rhombohedral CdHgSSe (R3m), -1.5% uniaxial strain along [0001] by Stillinger-Weber (force field) => cell volume per atom 26 A^3/atom
hexagonal GdZnTl (P63/mmc), -0.8% biaxial strain in the (0001) plane by PBEsol => calculated band gap Eg 0.0 eV
ScZnAlO4 (R3m) by MACE-MPA-0 (machine-learned potential) => G_VRH 67.24 GPa, E_VRH 178.4 GPa, elastic stiffness c11 270.1 GPa, elastic stiffness c12 125.0 GPa, elastic stiffness c13 118.9 GPa, elastic stiffness c33 276.3 GPa
monoclinic GaB4P5 (Cm), +1.2% shear strain between [001] and [010] by PBE => E_strained − E_unstrained 0.653 meV per atom, τ_shear 1.317 GPa
beta-Sn3N4 by PBE => E_f 0.3 eV/atom
orthorhombic KLaTi2O6 (Amm2), -1% uniaxial strain along [100] by PBE => calculated band gap Eg 1.8 eV
tetragonal Ti2NbW3Al10 (P4mm), -1.5% biaxial strain in the (110) plane by PET-OMAD-S (machine-learned potential) => cell volume per atom 15 A^3/atom
spinel CdY2Se4 (Fd-3m), +0.75% shear strain between [110] and [001] by HSE06@PBE => calculated band gap Eg 1.5 eV